Crystal  Symmetry  Method  Remark  Formation energy per atom [eV/atom]  experimental value
Sn4Pt  No. 68  SevenNet-l3i5 (machine-learned potential)  -  -0.29  -
Ga2NiP3  No. 8  DFT-PBEsol  -  -0.22  -
Ru7ScZr  No. 8  SevenNet-l3i5 (machine-learned potential)  -  -0.17  -
AlLiSiS4  No. 82  DFT (r2SCAN)  -  -1.18  -
PbMg2Se3  P21/m  DFT (r2SCAN)  doubtful: it includes the strain energy of another functional's geometry  -1.14  -
BiSb2Te3  No. 164  HSE06+D3(BJ)  doubtful: it includes the strain energy of another functional's geometry  -0.12  -
CaLaMn4Ge4  P4/mmm  PET-OMat-S (machine-learned potential)  -  -0.42  -
MoTiHf2N2  No. 38  hybrid DFT (HSE06)  -  -1.09  -
Au2Ca2AsSb  No. 156  DFT-PBEsol  -  -0.84  -
C10F8N2  No. 14  HSE06+D3(BJ)  doubtful: it includes the strain energy of another functional's geometry  -0.62  -
Bi2Si2O7  Fd-3m  hybrid DFT (HSE06)  -  -1.86  -
InTi3  No. 63  DFT (r2SCAN)  -  -0.19  -
CuPt5  No. 187  DFT-PBEsol  -  0.00  -
Ni2B  I4/mcm  RPA@r²SCAN  -  -0.21  formation enthalpy -63.8 kJ/mol (tetragonal, 298 K)
RuTaP  No. 62  PET-MAD-S 1.6 (machine-learned potential)  -  -0.84  -
C6H18F2N2Pd  C2/m  r²SCAN+rVV10+SOC  -  -0.40  -
CaPAsO6  No. 149  RPA@r²SCAN  -  -2.28  -
AlAuMg2Te4  No. 121  DFT (r2SCAN)  -  -0.69  -
Al3PBi2  No. 123  PET-MAD-S 1.6 (machine-learned potential)  -  0.28  -
BiSnCoSb  No. 6  DFT-PBEsol  -  0.37  -
ZnPd2PtSc4  No. 166  hybrid DFT (HSE06)  -  -0.99  -
ZnAgLaSr  No. 8  DFT-PBEsol  -  -0.20  -
RuLaSrBaO6  No. 216  OFR2  not the ground state  -2.47  -
SrVNiAs2  I-4m2  DFT (LDA)  -  -0.74  -